DFT results

Crystal  Case  Method  Remark  Thermodynamic threshold energy at 0 K [eV]
gas-phase dissociative ionization e⁻ + AsMe3 → AsMe2⁺ + CH3 + 2 e⁻  -  B2GP-PLYP-D3(BJ)//ωB97X-D3(BJ)  not checked against measurements  10.50
gas-phase ion-pair formation e⁻ + Si(OMe)3(OPh) → Si(OMe)3⁺ + OPh⁻ + e⁻  -  ωB97M-V//ωB97X-D3(BJ)  not checked against measurements  8.40
gas-phase dissociative ionization e⁻ + ZnCl(dmp) → Zn(dmp)⁺ + Cl + 2 e⁻  dmp: 3-dimethylaminopropyl  r2SCAN-D4//ωB97X-D3(BJ)  not checked against measurements  10.62
e + SnCl2(NH3) → Cl + SnCl(NH3)+ + 2e (dissociative ionization, gas phase)  -  CCSD(T)//ωB97X-D3(BJ)  not checked against measurements  10.31
reaction CHI2(g) + e⁻ → CI2⁺(g) + H⁻(g) + e⁻  -  B2GP-PLYP-D3(BJ)//ωB97X-D3(BJ)  not checked against measurements  11.35
gas-phase dissociative ionization e⁻ + Ta(NtBu)(OH) → Ta(NtBu) + OH⁺ + 2 e⁻  -  r2SCAN-D4//ωB97X-D3(BJ)  not checked against measurements  18.26
gas-phase DEA reaction HfO2 + e⁻ → HfO⁻ + O  -  PBE0-D3(BJ)//ωB97X-D3(BJ)  not checked against measurements  4.74
gas-phase dissociative electron attachment e⁻ + i-C4H10 → iBu⁻ + H  parent molecule: isobutane  PBE0-D3(BJ)//ωB97X-D3(BJ)  not checked against measurements  4.23
gas-phase electron-impact dissociative ionization TiCl3(NC4H8) + e⁻ → Cl⁺ + TiCl2(NC4H8) + 2e⁻  ligand: pyrrolidino  ωB97M-V//ωB97X-D3(BJ)  not checked against measurements  16.97
the gas-phase ion-pair formation e⁻ + Re(OH)2 → Re(OH)⁺ + OH⁻ + e⁻  -  r2SCAN-D4//ωB97X-D3(BJ)  not checked against measurements; includes a large, rough spin-orbit shift; a ground state's spin is unsure  10.52
gas-phase dissociative ionization e⁻ + Pd(allyl)(OH) → Pd(allyl) + OH⁺ + 2 e⁻  -  B2GP-PLYP-D3(BJ)//ωB97X-D3(BJ)  not checked against measurements  16.44
gas-phase dissociative electron attachment e⁻ + Ti(NH2)(NMe2) → Ti(NMe2)⁻ + NH2  -  B2GP-PLYP-D3(BJ)//ωB97X-D3(BJ)  not checked against measurements; a structure keeps a stray imaginary mode  3.42